DFT results

Ga substituting for As near the interface of Al2O3 with the cation-terminated In0.5Ga0.5As(001) surface, in In0.5Ga0.5As, 4.7 Å from Al2O3/In0.5Ga0.5As interface 2, lower cation-terminated In0.5Ga0.5As(001) face, site coordinated by 2 Ga and 2 In by HISS (remark: one site in one model; shallow levels aren't counted) -> energetically favoured charge state with EF at the top of the In0.5Ga0.5As valence band 1 e, stable charge q at the In0.5Ga0.5As conduction-band edge Fermi level position -1 e